Simulation summary

| Formula | Case | Functional | Remark | E_m of the substitutional Ga–Cu vacancy pair along [-101] [eV] | E_m of the substitutional Ga–Cu vacancy pair along [1-21] [eV] | Energy barrier for Ga interstitial or interstitialcy migration along [-101] [eV] | Energy barrier for Ga interstitial or interstitialcy migration along [1-21] [eV] |
|---|---|---|---|---|---|---|---|
| gallium diffusion along the CSL heterointerface of Cu(111) and β-phase Si3N4(0001) | 9:1 lattice match, 0° rotation, strains of -0.3% and -0.3% in Si3N4 | DFT (PBEsol) | the same calculation in r2SCAN missed its lab check; an idealized interface | 1.05 | 1.05 | 2.26 | 2.26 |